{"compound": "CdHgMg2Se4", "space_group": "I-42m, No. 121", "method": "HSE06", "calculated least direct gap [eV]": 1.98, "calculated band gap with spin-orbit coupling [eV]": 1.85, "calculated least direct gap with spin-orbit coupling [eV]": 1.85}